DFT results

r²SCAN+rVV10 gives monoclinic (P21/c) HfO2 with Sr on 3.12% of the cation sites, compensating vacancies on 1.56% of the O sites and uncompensated vacancies on 1.56% of the O sites (stress-free, one quasi-random Hf31SrO62 cell) an average transverse effective charge Z*_T of Sr of 2.38 e, an average transverse effective charge Z*_T of Hf of 5.07 e and an average transverse effective charge Z*_T of O of -2.58 e.